Calculated properties

(100)-oriented tetragonal TiFePt2 surface (I4/mmm), 3.8 Å film
functional: WC
remark: doubtful
total magnetic moment per atom: 0.6 μ_B/atom

Sr2MnO3Cl (P4/nmm), (100) surface, 3.9 Å film
functional: r2SCAN+rVV10
total magnetic moment per atom: 0.6 μ_B/atom

monoclinic MnAsS4 (C2/m), 2D sheet, 2 layers
functional: HSE06
total magnetic moment per atom: 0.4 μ_B/atom

(001)-oriented triclinic MnIr2Ni6 surface (P-1), 10.8 Å film
functional: r2SCAN
remark: not the ground state
total magnetic moment per atom: 1.0 μ_B/atom

orthorhombic Hf2Ti2Mn3Ir (Pmmm)
functional: r2SCAN
remark: doubtful
total magnetic moment per atom: 0.2 μ_B/atom

(110)-oriented tetragonal Sc4FeZn3 surface (P4/mmm), 9.1 Å film
functional: PBEsol
total magnetic moment per atom: 0.1 μ_B/atom

(110)-oriented cubic MgFeRhPt surface (F-43m), 6.4 Å film
functional: PBEsol
total magnetic moment per atom: 1.0 μ_B/atom

hexagonal Ru2CoCu (P-6m2)
functional: HSE06
remark: doubtful
total magnetic moment per atom: 0.4 μ_B/atom

triclinic PdFeCu3Ni2 (P1)
functional: BEEF-vdW
total magnetic moment per atom: 0.5 μ_B/atom

(010)-oriented monoclinic Ta2Co3Cu3 surface (Cm), 7.2 Å film
functional: r2SCAN
total magnetic moment per atom: 0.3 μ_B/atom

CoPd2 (C2/m), (100) surface, 14.5 Å film
functional: HSE06
total magnetic moment per atom: 0.9 μ_B/atom

orthorhombic CoPtO3 (Cmmm)
functional: LDA+SOC
total magnetic moment per atom: 0.4 μ_B/atom

monoclinic Fe2Ir5Ni2 (C2/m)
functional: OFR2
remark: not the ground state
total magnetic moment per atom: 0.8 μ_B/atom

(100)-oriented tetragonal ZrTaCoSi2 surface (I-4m2), 3.8 Å film
functional: PBEsol
total magnetic moment per atom: 0.0 μ_B/atom

GdCuO2, (11-20) film, about 7 Å thick (on the ordered crystal's own axes), with La for the outermost Gd
functional: r2SCAN
total magnetic moment per atom: 0.9 μ_B/atom

(11-20)-oriented rhombohedral Cr2ZnC surface (R-3m), 5.6 Å film
functional: PBEsol
total magnetic moment per atom: 0.5 μ_B/atom